Computed values

compound  symmetry  case  theory  remark  result
trigonal Au4AgCu2Sn5  P3m1  V_Cu[0] (next to 3 Ag, 2 Au and 3 Sn), 36-atom host supercell, chemical potentials taken from the elemental phases  MACE-MPA-0 (machine-learned potential)  -  energy of formation 0.2 eV
tetragonal Ti5RhCo4  P4/mmm  -  GGA-PBEsol  -  bulk modulus B 185 GPa
trigonal Ti2As  P31m  Hf_Ti (11-fold site), 1-in-18 replacement  r²SCAN  -  energy of substitution 0.0 eV
hexagonal YScIr  P-62m  (10-10) surface, 18.3-Å-thick slab  HSE  -  calculated bandgap 0.0 eV
rhombohedral RbLi2BiCl6  R-3  (11-20) surface, 13.1-Å-thick slab  HISS  doubtful: the cells may differ in a second way, such as a distortion that only some of them made, so their differences needn't come from the stated change  calculated minimum direct band gap 4.800 eV
Sr2Ni4Ga3Sn  C222  Cu substituting for Ni (site 2 of 3), 1 in 12  r2SCAN+rVV10  -  density of states within about 0.4 eV of the Fermi energy 0.550 states/eV per atom
cubic MgRhSb  F-43m  -  HSE  -  calculated bandgap 0.0 eV
monoclinic CsSnSb  C2/m  -  GGA-PBEsol  -  density of states within about 0.4 eV of the Fermi energy 0.199 states/eV per atom
monoclinic LiAg2VS3Se  Cm  -  r²SCAN  -  harmonic mean of the directional hole effective masses 0.733 m₀; median energy of optical excitations 4.485 eV; mixing energy relative to Ag3VS3Se and Li3VS3Se in the R3m structure -11.65 meV per atom
trigonal Zr3TaW8  P3m1  -  HSE  -  density of states within about 0.4 eV of the Fermi energy 0.380 states/eV per atom; mixing energy relative to TaW2 and ZrW2 in the P63/mmc structure -10.56 meV per atom
In4Al2P3As3  P3m1  Fe substituting for Al (site 1 of 2), 1 in 8  r²SCAN  -  energy of substitution 2.0 eV
orthorhombic Fe5CoPt4  Pmmm  (1 1 0) surface, 8.6-Å-thick slab  optB88-vdW  doubtful: it includes the strain energy of another functional's geometry  surface energy per unit area 2.2 J m⁻²
wurtzite ZnSe  P63mc  Ta substituting for Zn, 6.25% Ta  r²SCAN  -  cell length a 4.028 Å; lattice parameter c 6.579 Å; ⟨dNN⟩ (dopant site, 4-fold coordination) 2.575 Å; per-atom volume change ΔV/V0 1.254 %
monoclinic ordered In0.75Ga0.25Se0.5S0.5  Cm  -  rev-vdW-DF2  -  harmonic mean of the directional hole effective masses 0.355 m₀
TiAlBrCl5  P1  -  r²SCAN  -  ρ 3.090 g/cm3; average nearest-neighbor distance ⟨dNN⟩ 2.368 Å; cell length a 6.040 Å; unit cell dimension b 6.128 Å; lattice parameter c 6.541 Å; Br–neighbour distance averaged over the 2 closest atoms 2.525 Å
trigonal TiNbCAs  P-3m1  (11-20) surface, 6.5-Å-thick slab  r²SCAN  -  density of states within about 0.2 eV of the Fermi energy 0.410 states/eV per atom